When V2Nb2CN3 [No. 25] is calculated with DFT-PBEsol, the room-temperature resistivity is 33.7 micro-ohm cm.
We ran DFT-r2SCAN on RhPd [R-3m] and found that its room-temperature resistivity is 9.6 micro-ohm cm.
We ran DFT-PBEsol on intermetallic Rh2PtIn [No. 123] and found that its room-temperature resistivity is 11.0 micro-ohm cm.
We ran DFT-PBEsol on magnesium lanthanum arsenide (Mg2LaAs2) [No. 164] and found that its room-temperature resistivity is 41.6 micro-ohm cm.
When Ti6N [Cmmm] is calculated with DFT-PBEsol, the room-temperature resistivity is 61.6 micro-ohm cm.
We ran DFT-PBEsol on Hf4ZrRh [P4/mmm] and found that its room-temperature resistivity is 47.8 micro-ohm cm.
When strontium nickel silicide (SrNiSi2) [No. 166] is calculated with DFT-PBEsol, the room-temperature resistivity is 14.9 micro-ohm cm.
When intermetallic Sc2IrSn [No. 123] is calculated with DFT-r2SCAN, the room-temperature resistivity is 29.6 micro-ohm cm.
We ran DFT-PBEsol on magnesium nickel phosphide (MgNiP) [No. 139] and found that its room-temperature resistivity is 11.1 micro-ohm cm.
We ran DFT-PBEsol on NbWCN [No. 38] and found that its room-temperature resistivity is 14.8 micro-ohm cm.
When zirconium cobalt selenide (Zr6CoSe2) [No. 189] is calculated with DFT-r2SCAN, the room-temperature resistivity is 44.2 micro-ohm cm.
When intermetallic ZrCuAl5 [No. 123] is calculated with DFT-r2SCAN, the room-temperature resistivity is 32.7 micro-ohm cm.
When CaY2Pt3 [P4/mmm] (on the lattice of CaSc2Pt3) is calculated with DFT-PBEsol, the room-temperature resistivity is 6.8 micro-ohm cm.
When TaNbGe2Si2 [No. 12] is calculated with DFT-r2SCAN, the room-temperature resistivity is 11.7 micro-ohm cm.
We ran DFT-PBEsol on tungsten molybdenum carbide (W4MoC5) [No. 187] and found that its room-temperature resistivity is 10.8 micro-ohm cm.
When intermetallic Sc3RuRh2Ga3 [No. 189] is calculated with DFT-PBEsol, the room-temperature resistivity is 66.5 micro-ohm cm.
We ran DFT-PBEsol on IrPt2 [I4/mmm] and found that its room-temperature resistivity is 11.7 micro-ohm cm.
When intermetallic MoPtNi2 [No. 139] is calculated with DFT-r2SCAN, the room-temperature resistivity is 17.7 micro-ohm cm.
We ran DFT-PBEsol on Ti4AlN2S [No. 187] (in the Ti4AlC2S lattice) and found that its room-temperature resistivity is 32.8 micro-ohm cm.
When hafnium zirconium carbide (HfZr3C4) [No. 65] is calculated with DFT-PBEsol, the room-temperature resistivity is 16.1 micro-ohm cm.
We ran DFT-PBEsol on intermetallic TaNbNi [No. 46] and found that its room-temperature resistivity is 58.3 micro-ohm cm.
When titanium platinum phosphide (TiPt5P) [No. 123] is calculated with DFT-r2SCAN, the room-temperature resistivity is 63.7 micro-ohm cm.
When RhCu5 [P4/mmm] is calculated with DFT-PBEsol, the room-temperature resistivity is 7.0 micro-ohm cm.
We ran DFT-r2SCAN on intermetallic Cu3Ni [No. 25] (in the Cu3Al lattice) and found that its room-temperature resistivity is 4.6 micro-ohm cm. Experimentally, unstrained Cu0.75Ni0.25 (alloy, Fm-3m) has a resistivity of 30.6 μΩ cm (polycrystal, 293 K, annealed, nominal composition).